Computed values

YPtGe [P63mc]; DFT-r2SCAN (remark: doubtful); D(E) averaged from about 0.2 eV below to about 0.2 eV above EF: 0.569 states/eV per atom
SrRu2GeAs [I4mm]; DFT (LDA); D(E) averaged from about 0.2 eV below to about 0.2 eV above EF: 0.490 states/eV per atom
CoNiGe4 [R-3m], at 2.5 GPa; DFT-r2SCAN; D(E) averaged from about 0.2 eV below to about 0.2 eV above EF: 0.267 states/eV per atom
Nb4V2C3 [P31m]; DFT-r2SCAN; D(E) averaged from about 0.2 eV below to about 0.2 eV above EF: 0.400 states/eV per atom
PtAuGa [P63/mmc]; DFT-PBEsol; D(E) averaged from about 0.2 eV below to about 0.2 eV above EF: 0.336 states/eV per atom
Zn4OTe3 [P-43m], +3% biaxial strain in the (001) plane; DFT-r2SCAN (remark: doubtful); D(E) averaged from about 0.2 eV below to about 0.2 eV above EF: 0.122 states/eV per atom
V2Sn [I4/mmm]; DFT-r2SCAN; D(E) averaged from about 0.2 eV below to about 0.2 eV above EF: 0.636 states/eV per atom; average electron speed at the Fermi level: 3.391 10⁵ m/s; direction-averaged ωp: 3.887 eV; unscreened plasma energy in the basal plane: 3.851 eV; free-carrier plasma energy in the c direction: 3.959 eV; product of resistivity and electron mean free path, averaged over directions: 13.07 10⁻¹⁶ Ω m²
RbVSe2 [I-4m2]; OFR2; D(E) averaged from about 0.2 eV below to about 0.2 eV above EF: 0.317 states/eV per atom; average electron speed at the Fermi level: 2.910 10⁵ m/s; electron spin polarization in an energy window around EF: 99.98 %; largest local spin magnetic moment μ_spin: 1.956 μB
BaAg3Pb [I4mm]; WC; D(E) averaged from about 0.2 eV below to about 0.2 eV above EF: 0.484 states/eV per atom
W2RuNi [P4/mmm]; DFT (LDA); D(E) averaged from about 0.2 eV below to about 0.2 eV above EF: 0.548 states/eV per atom; average electron speed at the Fermi level: 5.205 10⁵ m/s
MgCu4Zn2Ga [P4/mmm]; DFT (LDA); D(E) averaged from about 0.2 eV below to about 0.2 eV above EF: 0.218 states/eV per atom
Ni5GaAs [P4/mmm]; AM05; D(E) averaged from about 0.2 eV below to about 0.2 eV above EF: 0.229 states/eV per atom
Mg2NiN2 [C2/m], -1.5% biaxial strain in the (001) plane; r²SCAN+rVV10; D(E) averaged from about 0.2 eV below to about 0.2 eV above EF: 0.151 states/eV per atom; E_strained − E_unstrained: 4.510 meV atom⁻¹; half-trace of the in-plane stress tensor (compression negative): -4.197 GPa
Hf2GaO [R3m], on the lattice of Ti2GaO; DFT-HSE06; D(E) averaged from about 0.2 eV below to about 0.2 eV above EF: 0.492 states/eV per atom; average electron speed at the Fermi level: 3.552 10⁵ m/s
BaZnGe [P63/mmc]; DFT-PBEsol; D(E) averaged from about 0.2 eV below to about 0.2 eV above EF: 0.297 states/eV per atom
Ba2HgGe [Fm-3m], on the lattice of Sr2HgGe; DFT-r2SCAN; D(E) averaged from about 0.2 eV below to about 0.2 eV above EF: 0.069 states/eV per atom